[r²SCAN] Ge (P43212): formation energy per atom = 0.18 eV atom⁻¹
[r²SCANh] tetragonal indium molybdenum oxide (In2MoO6) (No. 136): formation energy per atom = -1.88 eV atom⁻¹